First-principles data

formula; symmetry; method; formation energy [eV/atom]
V3CAs; Cmcm; DFT (PBE); -0.53